Simulation summary

An O atom (bonded to 2 In and 1 Ga at 1.89 to 2.19 Å) in amorphous In-Ga oxide (In:Ga = 3:1) (defect-free, quenched sample 8) was studied in HSE06 on r2SCAN geometries (remark: such values missed their lab check; a learned potential made the glass), where its oxygen-17 quadrupolar coupling C_Q equals 3.44 MHz.

Within LAK on r2SCAN geometries, an O atom (bonded to 2 Ga and 1 Zn; 2.92 Å from the defect) at an O vacancy (charge 0; the missing O was bonded to 1 Ga and 3 Zn; nearest metals Zn at 1.5 Å, Ga at 2.2 Å, Zn at 2.4 Å, Zn at 2.6 Å and Ga at 3.1 Å) in amorphous multicomponent oxide with In, Ga and Zn cations in a mole ratio of 1:3:6 (remark: such values missed their lab check; a learned potential made the glass; it may ionize in a larger cell) is found to have an oxygen-17 quadrupolar coupling C_Q of 3.74 MHz.